Q: What does r²SCAN give for La₅Ru₃Ga₂ (I2₁3)?
A: The electrons per atom (filled shells, Ga 4s) is 1.2, the band centre from the Fermi level (filled shells, Ga 4s) is -6.54 eV, the electrons per atom (filled shells, Ga 4p) is 2.0 and the band centre from the Fermi level (filled shells, Ga 4p) is -2.17 eV.

Q: What does r2SCAN+rVV10 give for La₆PTe₅ (C2/m)?
A: The electrons per atom (filled shells, La 5d) is 2.2, the electrons per atom (filled shells, La 4f) is 0.2, the band centre from the Fermi level (filled shells, La 4f) is -2.21 eV, the electrons per atom (filled shells, P 3p) is 3.7, the band centre from the Fermi level (filled shells, P 3p) is -2.88 eV and the electrons per atom (filled shells, Te 5s) is 1.6.

Task: estimate the r2SCAN+rVV10 result for BaAu2GeTe2S2 (C2).
Answer: electrons per atom (filled shells, Ge 4p) 2.3, electrons per atom (filled shells, Te 5s) 1.8, band centre from the valence band top (filled shells, Te 5s) -11.24 eV, electrons per atom (filled shells, Te 5p) 4.5, band centre from the valence band top (filled shells, Te 5p) -2.72 eV and electrons per atom (filled shells, S 3p) 4.8

Q: What does r²SCAN give for CsAg₂VO₄ (I4̄2m)?
A: The electrons per atom (filled shells, Cs 5p) is 5.9, the band centre from the valence band top (filled shells, Cs 5p) is -7.19 eV, the electrons per atom (filled shells, Ag 4d) is 9.9, the band centre from the valence band top (filled shells, Ag 4d) is -2.18 eV, the electrons per atom (filled shells, V 3d) is 3.0 and the band centre from the valence band top (filled shells, V 3d) is -3.82 eV.